DFT results

crystal; space group; theory; remark; magnetic moment per atom [μB/atom]
tau-Co23B6; -; r2SCAN; -; 1.19
cubic Nb3Cr3N; Fd-3m; r2SCAN; -; 0.10
orthorhombic Ag2HgTeBr2; Cmc21; r2SCAN+rVV10; -; 0.00
orthorhombic Na2UO4; Pccn; r2SCAN; -; 0.00
cubic HfFe; Pm-3m; r2SCAN; -; 0.00
scheelite-type BaWO4; I41/a; r2SCAN+U; -; 0.00
B19 AuCd; Pmma; r2SCAN; -; 0.00
monoclinic CaTiF5; C2/c; r2SCAN+U+rVV10; the magnetic order is undecided; 0.14
ThCr2Si2-type SrCo2Si2; -; r2SCAN; -; 0.00
trigonal BaCaMgP2; P3m1; r2SCAN; -; 0.00
Ho2Ru3Ge5; Ibam; r2SCAN; 4f moments left out; 0.00
rhombohedral Ir2Ge3; R-3c; r2SCAN; -; 0.00
VMnGa5; P4/mbm; r2SCAN; -; 0.00
orthorhombic BaCaSi; Pnma; r2SCAN+rVV10; -; 0.00
hexagonal Cu2Ga; P63/mmc; r2SCAN; -; 0.00
BaO3; Aea2; r2SCANh; -; 0.00